DFT results

* diamond cubic elemental silicon (space group Fd-3m), Mn interstitial (Mn<sub>i</sub>), charge +1, spin 2, about C3v symmetry, nucleus: Si with 4 Si at 2.35 to 2.36 Å, 4.53 Å from the atom with the most spin, mean of 6 alike: r2SCAN on HSE06 geometries spin density integrated over the atom's Voronoi cell 0.004 electrons
* 4H-carborundum, substitutional Mn on the Si site (Mn<sub>Si</sub>), 4H polytype, charge +1, spin 1, on the hexagonal site of Si, about C3v symmetry, nucleus: Mn with 4 C at 1.91 to 1.92 Å, part of the defect and with the most spin: DD-PBE0 on HSE06 geometries (remark: may be spin-contaminated) spin density integrated over the atom's Voronoi cell 2.436 electrons